With r²SCAN, we obtain for Li2In [P6/mmm] a cell volume per atom of 18.4 Å³/atom. Calculations on Bi5Ge2O12 [C2/m] with r²SCAN yield a ΔE_f of -1.39 eV/atom. With r²SCAN, we obtain for La3Ni2RhZn3 [P-62m] a ΔE_f of -0.44 eV/atom. Calculations on NaYMgMoO6 [Pc] with r²SCAN yield an incompressibility of 144 GPa.